Ga located at the Σ7 (321)[-111] symmetrical tilt grain boundary in body-centred cubic Mo, solute swapped for a Mo atom 2.0 Å from the plane of the boundary, one per 0.93 nm² of boundary area by r2SCAN meta-GGA (remark: this method missed its lab check) → energy of the segregated solute minus that of the solute on a substitutional site in bulk Mo -0.26 eV
Ni at the Mo(110)/TiN(111) coincidence interface with N-terminated TiN, solute on the most open Mo site, one per 0.98 nm², 14:13 cell match, 0.8° rotation, TiN strain 0.2% and -2.7% by r2SCAN meta-GGA (remark: not checked against measurements; an idealized interface, with no sites tried inside the TiN) → energy of the segregated solute minus that of the solute on a substitutional site in bulk Mo -0.32 eV